According to r²SCAN+rVV10, Hf(NEtMe)4 adsorbed on Si(110), with one H on each top Si atom (coverage 0.60 per nm², intact) has a closest-contact distance between adsorbate H and surface Si atoms not bonded to each other of 2.93 angstrom and a largest Hf-N bond length change, adsorbed minus free molecule of 0.023 angstrom.